Calculated properties

1. Li$_{2}$YScTe$_{4}$ (P2/m): r2SCAN+rVV10 ΔH$_{f}$ -1.45 eV atom⁻¹